Calculated properties

bare Pt(111), reaction Et* + H* → C2H6 (ligand's removal by adsorbed hydrogen; following C2H6 → Et* + H*), 1.07 nm² cell
functional: r2SCAN+rVV10
remark: its electronic state is in doubt
ΔZPE‡: 0.00 eV
zero-point energy correction to the reaction energy to the separated products: 0.13 eV

SiI₃CH₃* on Si/Ti-terminated Ti₅Si₃(0001)
functional: rev-vdW-DF2
remark: this method missed its lab check on binding energies; the program warned about an electronic state; some starts fell apart, so it may be short-lived
free energy of adsorption with harmonic vibrational contributions at 200 °C and 10 Pa: -0.45 eV
free energy of adsorption with harmonic vibrational contributions at 300 °C and 10 Pa: -0.18 eV
free energy of adsorption with harmonic vibrational contributions at 400 °C and 10 Pa: 0.09 eV

Ge–O bond cleavage in GeH₃-OH via acid hydrolysis with H₃O⁺ in water, 3 additional explicit H₂O, etchant at 1 mol L⁻¹, associative reaction path
functional: LC-ωPBE-D3(BJ)/SMD//B3LYP-D4
remark: this method missed its lab check; the change with temperature is unreliable
log₁₀(k_TST/s⁻¹) per bond (80 °C, [etchant] = 1 M): 6.2
log₁₀(k_TST/s⁻¹) per bond (160 °C, [etchant] = 1 M): 6.0

aqueous oxidation of the Si-B bond of SiH2(OH)-BH3⁻ (a cluster model of boron-doped silicon) by H2O2 with F⁻, +3 explicit H2O, [preassociated etchant] = 1 M, one-step oxidation
functional: DLPNO-CCSD(T)/CBS//B3LYP-D4 plus ωB97M-V/SMD solvation
remark: this method missed its lab check; the change with temperature is unreliable; continuum solvation is poor at so high a charge
log10(k_Eyring/s⁻¹) per bond at 80 °C with 1 mol/L pre-associated etchant: -8.3

pristine bixbyite-type In₂O₃(111), Ti atom (in Cl3Ti; bonded to 3 Cl, and to 3 O of the surface) of reacted TiCl4 (split into Cl3Ti (on In and O) and Cl (on In)), adsorbed at a surface density of 0.56 × 10¹⁴ per cm²
functional: HSE06 ΔSCF on r2SCAN+rVV10 geometries
remark: not checked against measurements; other products may be lower; less sure, as electrons probably drifted into a level that the hole pulls down; less sure for a transition metal in a compound
ΔBE(Ti 2p3/2) vs. gas-phase TiCl₄ (reference Ti bonded to 4 Cl): -1.76 eV

N₂H₄(ads) → NH₂NH(ads) + H(ads) on Mo(110) at a (CH₃)₃CN precoverage of 2.9 nm⁻², 1.75 nm² surface supercell
functional: r2SCAN+rVV10//rev-vdW-DF2
remark: the same calculation in rev-vdW-DF2 missed its lab check on clean surfaces' barriers
activation energy from the adsorbed reactant: 0.54 eV
E_TS − E(separately adsorbed products): 2.18 eV

vanadium-doped germanium (Fd-3m) with a substitutional dopant concentration of 6.8×10²⁰ cm⁻³ (1.56 at.%), periodic charge-neutral doping, pristine r2SCAN lattice constants, SOC not included, using the L-valley conduction band edge
functional: r2SCAN
remark: not checked against measurements
band velocity at E_F normalised to the undoped value after correction for band folding by the dopant array: 0.79
Fermi-surface spectral weight of the unfolded band: 81 %
site-projected band weight on V (Fermi surface): 12 %
pre-doping band weight on the replaced atom at E_F: 1.6 %

isolated Ge adatom on F-covered Si(111) (F bound 1:1 to the top-layer Si atoms)
functional: transition-state theory on rev-vdW-DF2 with r2SCAN+rVV10's prefactor
remark: the same calculation in r2SCAN+rVV10 missed its lab check on barriers; the adatom is metastable, as it's lower once it enters or rearranges the surface; an idealized termination; only a scale, as the barrier is under 3 kT
adatom hop rate per path along the easy diffusion direction at 400 °C: 1e+11 s⁻¹

As vacancy near the As-terminated GaAs(001)/Al₂O₃ interface, 9.4 Å into the GaAs from interface 1, the upper As-terminated (001) face of GaAs against Al2O3, at a site bonded to 4 Ga
functional: TASK
remark: one site in one model; the same calculation in HSE06 missed its lab check
thermodynamic charge transition level ε(+1/-1) referenced to the GaAs valence band maximum: 0.48 eV

one Sr atom on free-standing pristine monolayer 1T-HfS2
functional: r2SCAN+rVV10
remark: this method missed its lab check
binding energy at the most stable site, relative to the free atom (positive = bound): 3.67 eV
adsorption energy at the most stable site relative to bulk Sr, negative if more stable than the bulk: -1.70 eV

slab of Pca2_1 Hf₀.₅Zr₀.₅O₂(111) in contact on both sides with the (111) surface of short-circuited iridium electrodes, 6 cation planes thick, ordered alloy, fcc Ir strained to fit the film, abrupt single-domain model, polarization counted from cubic fluorite, with 1 O added for each outermost cation at its top interface, polarized away from the top interface
functional: TASK on r2SCAN+rVV10 geometries
remark: not checked against measurements
shift in the top-electrode electron injection barrier, referenced to the stoichiometric interface: 1.34 eV

slab of Pca2_1 Hf₀.₅Zr₀.₅O₂(111) in contact on both sides with the (111) surface of short-circuited rhodium electrodes, 6 cation planes thick, ordered alloy, fcc Rh strained to fit the film, abrupt single-domain model, polarization counted from cubic fluorite, with 1 O added for each outermost cation at its top interface, at the bottom electrode
functional: PBEsol with a finer k-mesh on r2SCAN+rVV10 geometries
remark: the same calculation in r2SCAN+rVV10 missed its lab check; includes any change in the interface's bonding
electron barrier change ΔΦ_n upon polarization switching (away from the electrode minus toward it): 0.01 eV

Al(CH₃)₃Cl* + NiCl* → Al(CH₃)₂Cl* + Ni(CH₃)Cl* on NiAl(100) (Al termination)
functional: r2SCAN+rVV10//rev-vdW-DF2
remark: this method puts whole depositions too far uphill; a bond is so stretched that an adsorbate may be little more than its pieces
reaction energy with each species adsorbed separately: -0.68 eV

W [Im-3m], Mo migration by the vacancy mechanism, path: the lowest for long-range travel, on W's site, paired with a vacancy of W
functional: PBEsol
E_m: 1.74 eV

Cu monomer on Ta(110) with a quarter of the first-layer atoms replaced by Mn
functional: RPBE
remark: not checked against measurements; the clean slab's structure differs between functionals; the added element's arrangement is assumed
minimum activation energy for surface diffusion by hopping: 0.495 eV
adatom–surface atom exchange barrier, E_ex: 1.082 eV

amorphous oxide of In and Ga in the atomic ratio 1:5, Ga atom (neighbours O at 1.81, 1.87, 1.88 and 1.89 Å; nearest metal Ga at 2.95 Å; 4.23 Å from the defect) at an O vacancy holding one H (charge 0; as H on metal; the missing O was bonded to 3 Ga; nearest metals Ga at 1.8 Å, Ga at 2.1 Å, Ga at 2.1 Å, In at 3.2 Å and Ga at 3.4 Å)
functional: r2SCAN
remark: not checked against measurements; a learned potential made the glass; it may ionize in a larger cell; this method's Ga and In couplings were 30 to 70% too small in two measured radicals; the isotropic part lacks core polarization; this form is never the stable one in HSE06
isotropic hyperfine coupling a_iso of gallium-69: 99.0 MHz
principal hyperfine parameter A_ii(⁶⁹Ga), smallest by absolute value: 97.0 MHz
intermediate-magnitude principal component of the gallium-69 hyperfine interaction: 97.0 MHz
gallium-69 principal hyperfine parameter A of largest magnitude: 104 MHz